According to HSE06, an O-vacancy defect near the HfO2(100) (orthorhombic)/SiO2 (amorphous) interface (3.0 Å into the orthorhombic HfO2 from interface 2, at a site bonded to 4 Hf) (remark: one site in one model; a metastable level; the defect moves or rebonds away from this site; a nearby site is lower; a lower state of another sort isn't counted; this method missed its lab check; includes rebonding) has a vertical +2→+1 CTL above the VBM of o-HfO2 of 5.63 eV, a vertical +1→+2 CTL above the VBM of o-HfO2 of 2.55 eV and a mass-weighted displacement ΔQ between charge states +2 and +1 of 11.8 amu^½ Å.